Calculated properties

* W(110) (clean surface), surface W atom (bonded to H and 10 W, and to 2 C of the adsorbate; 0.1 Å above the adsorbate-free surface's top heavy atom) beside reacted ZnEt2 (split into C2H5Zn (on W) and C2H5 (on W)), coverage 0.88 per nm²: r²SCAN ΔSCF on r²SCAN+rVV10 geometries (remark: its lab check passed, but had no case like this; other products may be lower) W 4f7/2 core-level binding energy relative to EF (calibrated against one experimental peak) 31.35 eV, binding energy offset of the tungsten 4f7/2 photoemission peak from the substrate's own peak -0.04 eV, W 4f7/2 core-level shift excluding final-state screening, relative to the same line of the substrate 0.00 eV, W 4f7/2 core-level shift from the substrate line (final-state part only) -0.04 eV
* bare WC(0001), ending in W: RPBE ΔSCF on r²SCAN+rVV10 geometries (remark: its lab check passed, but had no case like this; its calibration, in a metal, may not carry over) bulk W 4f7/2 binding energy (interior line, referenced to the Fermi level, calibrated to one measured line) 31.37 eV
* slab of orthorhombic Hf₀.₅Zr₀.₅O₂ between the (001) faces of two tungsten electrodes, with a further 6.0 O atoms per square nanometre, W atom (bonded to 14 W at 2.69 to 3.27 Å; 3.2 Å into the electrode from the electrode's outer plane that the polarization points towards) in a stack: PBEsol ΔSCF on r²SCAN geometries (remark: atoms' shifts narrowly missed their lab check; one small model of the interface; the stack has a lower, rebuilt form) W 4f7/2 core-level binding energy referenced to EF and calibrated against one experimental peak 31.04 eV, EB(W 4f) − mean EB(W 4f, electrode interior) -0.01 eV, initial-state component of the tungsten 4f chemical shift from the mean peak position inside the electrode -0.01 eV, final-state effect on the tungsten 4f binding energy relative to the average inside the electrode 0.00 eV
* amorphous HfO₂ film with W(110) top and bottom electrodes and 6.2 × 10¹⁴ cm⁻² of extra oxygen, W atom (bonded to 13 W at 2.51 to 3.17 Å; 2.3 Å into the electrode from the electrode's outer plane) in a stack: PBEsol ΔSCF on r²SCAN geometries (remark: atoms' shifts narrowly missed their lab check; one small model of the interface; the stack has a lower, rebuilt form) W 4f7/2 core-level binding energy referenced to EF and calibrated against one experimental peak 31.09 eV, EB(W 4f) − mean EB(W 4f, electrode interior) -0.03 eV, initial-state component of the tungsten 4f chemical shift from the mean peak position inside the electrode -0.10 eV, final-state effect on the tungsten 4f binding energy relative to the average inside the electrode 0.07 eV